Q: What does r²SCAN give for Ag_Si-H_i in diamond cubic silicon [Fd-3m] (charge -1, Cs symmetry, local vibrational mode: the highest of 2, mainly a stretch of Si-H) (remark: rough, as the stretch pulls hard on its neighbours)?
A: The H→D isotope shift of the defect's harmonic vibrational frequency is -498.6 cm^-1, the ratio of harmonic wavenumbers before and after replacing the H atom in the defect with deuterium is 1.394 and the harmonic frequency shift on substituting ³⁰Si for ²⁸Si at a neighboring site 1.55 Å from the defect H atom is -1.6 cm^-1.